Q: What does PBEsol give for a (11-20)-oriented surface of titanium monoaluminide (TiAl) [No. 187] (5.7 Å film)?
A: The mean density of states in a window of roughly ±0.2 eV centred on EF is 0.687 states/eV per atom.

Q: What does PBEsol give for the PtCdPb(110) surface [No. 216] (11.5 Å film)?
A: The mean density of states in a window of roughly ±0.2 eV centred on EF is 0.511 states/eV per atom.

Q: What does vdW-DF-C09 give for SrAgCoAs2 [P4/nmm]?
A: The mean density of states in a window of roughly ±0.2 eV centred on EF is 0.514 states/eV per atom.

Q: What does r2SCAN give for the RuCoSi4(110) surface [No. 12] (3.6 Å film)?
A: The mean density of states in a window of roughly ±0.2 eV centred on EF is 0.599 states/eV per atom.

Q: What does vdW-DF-C09 give for a sheet of NiSb2Te4 [R-3m] (1 layer)?
A: The mean density of states in a window of roughly ±0.2 eV centred on EF is 0.728 states/eV per atom.

Q: What does PBEsol give for a thin film exposing the (111) face of MgAg3 (about 9 Å thick, with Li for the outermost Ag) (remark: doubtful)?
A: The mean density of states in a window of roughly ±0.2 eV centred on EF is 0.467 states/eV per atom.

Task: estimate the LDA result for MnFe2Ni3 [No. 10].
Answer: mean density of states in a window of roughly ±0.2 eV centred on EF 1.070 states/eV per atom, spin polarisation of the electronic states near the Fermi level 24.21 % and largest single-site spin moment (m_max) 2.367 Bohr magnetons

Q: What does r2SCAN give for the L12 TiNi3(111) surface (4.1 Å film)?
A: The mean density of states in a window of roughly ±0.2 eV centred on EF is 1.155 states/eV per atom.

Task: estimate the rev-vdW-DF2 result for ordered W0.5Mo0.5 [No. 65].
Answer: mean density of states in a window of roughly ±0.2 eV centred on EF 0.552 states/eV per atom

Q: What does PBEsol give for the Ti2AgZn(110) surface [No. 123] (6.0 Å film)?
A: The mean density of states in a window of roughly ±0.2 eV centred on EF is 1.329 states/eV per atom, the spin polarisation of the electronic states near the Fermi level is -5.10 % and the largest single-site spin moment (m_max) is 0.109 Bohr magnetons.

Task: estimate the LDA result for ordered Hf0.5Zr0.5SeTe [No. 10].
Answer: mean density of states in a window of roughly ±0.2 eV centred on EF 0.228 states/eV per atom

Task: estimate the PBE result for a (001)-oriented surface of nickel disulphide (NiS2) [No. 62] (8.3 Å film).
Answer: mean density of states in a window of roughly ±0.2 eV centred on EF 0.684 states/eV per atom